* W on Ga's site with added H near the interface of amorphous Al2O3 on β-Ga2O3(-201), 0.3 Å into the β-Ga2O3 from interface 1: DFT-HSE06 (remark: one site in one model; its depth differs with its charge; this method missed its lab check) isotropic W-183 hyperfine coupling of the atom with the most spin (charge state -3) -153.1 MHz
* tungsten vacancy close to the a-HfO2/ML-WSe2 interface, 3.2 Å into the monolayer WSe2 from interface 2, at a site bonded to 6 Se: HSE06+D3(BJ) (remark: one site in one model; the carrier is trapped on other atoms nearby; this method missed its lab check) isotropic W-183 hyperfine coupling of the atom with the most spin (charge state -1) -23.1 MHz